First-principles data

[r2SCAN-L] IrAl2 (Immm): density of states N(E) averaged over approximately EF ± 0.2 eV = 0.183 states/eV per atom, average electron speed at the Fermi level = 7.767 10⁵ m/s
[DFT (PBEsol)] CaZrTeO6 (P312): effective mass of electrons = 0.54 m0
[r2SCAN meta-GGA] Ba4Y3LuO10 (Cm), -3% biaxial strain in the (010) plane, other dimensions held: mean nearest-neighbour distance = 2.230 angstrom, shortest center-to-vertex distance in the Ba coordination polyhedron = 2.601 angstrom, longest Ba–neighbour distance in the first coordination sphere = 2.936 angstrom
[HSE06 hybrid DFT] BaGeF6 (R-3): formation energy = -3.2 eV per atom
[DFT (PBEsol)] Lu3Ni2Au (P4/mmm): theoretical density = 12.57 g/cm3, mean nearest-neighbour distance = 2.860 angstrom, lattice parameter a = 3.315 angstrom, c-axis length = 10.09 angstrom, average distance from the Lu site to its 14 nearest neighbors = 3.077 angstrom
[DFT-LDA] RbCsSc2Te4 (P-6m2): Debye temperature (elastic) = 208.6 K
[DFT (PBEsol)] Ru2PtIn (I4/mmm): electrical resistivity at 300 K = 21 μΩ·cm
[rev-vdW-DF2] ordered Ta1.5Nb1.5S2 (Amm2): formation energy = -0.8 eV per atom